Computed values

ωB97M-V//ωB97X-D3(BJ) predicts that gaseous AlHF (name: fluorohydridoaluminium) has an aluminum 3p content of the orbital containing the added electron in the relaxed negative ion of 41 %, an aluminum 3s content of the orbital containing the added electron in the relaxed negative ion of 35 %, a hydrogen 1s content of the orbital containing the added electron in the relaxed negative ion of 15 %, a fluorine 2p content of the orbital containing the added electron in the relaxed negative ion of 4 %, a fraction of the relaxed anion's excess-electron orbital outside the occupied free-atom shells of 5 % and a r_rms of the extra electron's orbital in the relaxed anion of 2.0 Å.
ωB97M-V//ωB97X-D3(BJ) gives gaseous Al(tBu)2 (name: bis(tert-butyl)aluminium) an aluminum 3p content of the orbital containing the added electron in the relaxed negative ion of 46 %, an aluminum 3s content of the orbital containing the added electron in the relaxed negative ion of 27 %, a carbon 2p content of the orbital containing the added electron in the relaxed negative ion of 14 %, a hydrogen 1s content of the orbital containing the added electron in the relaxed negative ion of 4 %, a fraction of the relaxed anion's excess-electron orbital outside the occupied free-atom shells of 5 % and a r_rms of the extra electron's orbital in the relaxed anion of 2.2 Å.
ωB97M-V//ωB97X-D3(BJ) gives gaseous Al(O)H (name: hydridooxoaluminium) an aluminum 3p content of the orbital containing the added electron in the relaxed negative ion of 33 %, an aluminum 3s content of the orbital containing the added electron in the relaxed negative ion of 28 %, an oxygen 2p content of the orbital containing the added electron in the relaxed negative ion of 18 %, a hydrogen 1s content of the orbital containing the added electron in the relaxed negative ion of 11 %, a fraction of the relaxed anion's excess-electron orbital outside the occupied free-atom shells of 10 % and a r_rms of the extra electron's orbital in the relaxed anion of 2.1 Å.
ωB97M-V//ωB97X-D3(BJ) gives gaseous Al(CH2tBu)Cl2 (name: dichloro(neopentyl)aluminium) an aluminum 3p content of the orbital containing the added electron in the relaxed negative ion of 36 %, an aluminum 3s content of the orbital containing the added electron in the relaxed negative ion of 28 %, a chlorine 3p content of the orbital containing the added electron in the relaxed negative ion of 12 %, a carbon 2p content of the orbital containing the added electron in the relaxed negative ion of 8 %, a fraction of the relaxed anion's excess-electron orbital outside the occupied free-atom shells of 11 % and a r_rms of the extra electron's orbital in the relaxed anion of 2.1 Å.
ωB97M-V//ωB97X-D3(BJ) gives gaseous AlMe(dmae) (name: (2-dimethylaminoethoxo)(methyl)aluminium) an aluminum 3p content of the orbital containing the added electron in the relaxed negative ion of 41 %, an aluminum 3s content of the orbital containing the added electron in the relaxed negative ion of 33 %, a carbon 2p content of the orbital containing the added electron in the relaxed negative ion of 9 %, a fraction of the relaxed anion's excess-electron orbital outside the occupied free-atom shells of 7 % and a r_rms of the extra electron's orbital in the relaxed anion of 2.3 Å.
ωB97M-V//ωB97X-D3(BJ) predicts that gaseous Al(NCO) (name: (isocyanato)aluminium) (remark: more diffuse functions might bind the anion more) has an aluminum 3p content of the orbital containing the added electron in the relaxed negative ion of 95 % and a r_rms of the extra electron's orbital in the relaxed anion of 3.0 Å.
ωB97M-V//ωB97X-D3(BJ) gives gaseous AlH2(NH2) (name: amidodihydridoaluminium) (remark: the ion is at best metastable) an aluminum 3p content of the orbital containing the added electron in the relaxed negative ion of 63 %, an aluminum 3s content of the orbital containing the added electron in the relaxed negative ion of 12 %, a nitrogen 2p content of the orbital containing the added electron in the relaxed negative ion of 8 %, a hydrogen 1s content of the orbital containing the added electron in the relaxed negative ion of 5 %, a fraction of the relaxed anion's excess-electron orbital outside the occupied free-atom shells of 12 % and a r_rms of the extra electron's orbital in the relaxed anion of 2.5 Å.
ωB97M-V//ωB97X-D3(BJ) gives gaseous AlMe2(NEt2) (name: (diethylamido)dimethylaluminium) (remark: the ion is at best metastable) an aluminum 3p content of the orbital containing the added electron in the relaxed negative ion of 46 %, an aluminum 3s content of the orbital containing the added electron in the relaxed negative ion of 14 %, a hydrogen 1s content of the orbital containing the added electron in the relaxed negative ion of 7 %, a nitrogen 2p content of the orbital containing the added electron in the relaxed negative ion of 5 %, a carbon 2p content of the orbital containing the added electron in the relaxed negative ion of 4 % and a carbon 2s content of the orbital containing the added electron in the relaxed negative ion of 4 %.
ωB97M-V//ωB97X-D3(BJ) gives gaseous AlH2(SiH3) (name: dihydrido(silyl)aluminium) an aluminum 3p content of the orbital containing the added electron in the relaxed negative ion of 73 %, an aluminum 3s content of the orbital containing the added electron in the relaxed negative ion of 10 %, a hydrogen 1s content of the orbital containing the added electron in the relaxed negative ion of 7 %, a fraction of the relaxed anion's excess-electron orbital outside the occupied free-atom shells of 5 % and a r_rms of the extra electron's orbital in the relaxed anion of 2.2 Å.
ωB97M-V//ωB97X-D3(BJ) predicts that gaseous Al(CF3)Cl2 (name: dichloro(trifluoromethyl)aluminium) has an aluminum 3p content of the orbital containing the added electron in the relaxed negative ion of 36 %, an aluminum 3s content of the orbital containing the added electron in the relaxed negative ion of 32 %, a chlorine 3p content of the orbital containing the added electron in the relaxed negative ion of 15 %, a fraction of the relaxed anion's excess-electron orbital outside the occupied free-atom shells of 9 % and a r_rms of the extra electron's orbital in the relaxed anion of 1.9 Å.